At the r2SCAN level, a (10-11)-oriented surface of Ca$_{3}$Cu$_{2}$Zn$_{2}$P$_{4}$ (space group P-3m1) (outermost layer Ca (out of CaP), subsurface Cu, P (out of CaP) and P) shows a surface relaxation Δz of the outer Ca atoms (relative to the slab center, outward positive) of -0.34 Å.
According to r2SCAN+rVV10, a (101)-oriented surface of Ba$_{6}$Bi$_{3}$O$_{2}$ (space group I4/mmm) (outermost layer Ba, subsurface O) has a surface relaxation Δz of the outer Ba atoms (relative to the slab center, outward positive) of -0.01 Å.